Ti₂Co₃NiSiGe₃ (P1, #1) (uniaxially strained by -1% along [100]) was studied in HSE06, where its calculated band gap equals 0.00 eV.
Pb₂ZnSSe₂ (Cmc2₁, #36) was studied in HSE06, where its calculated band gap equals 1.80 eV.